## In4Ga3As4Sb3 (Cm)
HSE06 results
theoretical energy gap between occupied and unoccupied states: 0.063 eV

## Sn$_2$S$_3$Te, neutral Sn monovacancy (next to 5 S and 1 Te) in a sheet, 36-atom supercell
HISS results
theoretical energy gap between occupied and unoccupied states: 1.082 eV

## Pb$_7$S$_6$Se (R$\bar{3}$)
PBEsol results
theoretical energy gap between occupied and unoccupied states: 0.185 eV
theoretical maximum bandgap in the neighbourhood of the Fermi energy: 0.374 eV

## CaPtAs (Pmc2$_1$), substitutional Hf on the Ca site (next to 4 As and 6 Pt), 1 out of 8
HSE06 results
theoretical energy gap between occupied and unoccupied states: 0.000 eV